| Formula | Case | Theory | Remark | Size of the quadrupole coupling C_Q of ¹⁷O (mean over the 4 sites where it's bonded to 1 In and 1 Zn) [MHz] |
|---|---|---|---|---|
| InGaZnO4 (amorphous, quench rate = 3 K/ps) | hydroxyl's O at interstitial H (charge -1; with two electrons trapped on metals) | HSE06 on r2SCAN geometries | such values missed their lab check; a learned potential made the glass; some sites may ionize in a larger cell; some sites aren't minima in HSE06; most sites include a lasting rearrangement of the glass; most sites are probably less stable than at charge +1 | 5.97 |